DFT results

When CH2C(C)C(CH3)CO(a) → CHC(C)C(CH3)CO(a) + H(a) on the Ru(10-15) facet is calculated with rev-vdW-DF2 (remark: not checked against measurements), the reaction energy at infinite separation of the adsorbed species is 0.23 eV.

We ran r2SCAN+rVV10//rev-vdW-DF2 on the surface reaction CH3C(CH2)CH2(ads) + O(ads) → CH3C(CH)CH2(ads) + OH(ads) on Mo(321) (remark: not checked against measurements) and found that its reaction energy at infinite separation of the adsorbed species is 0.50 eV.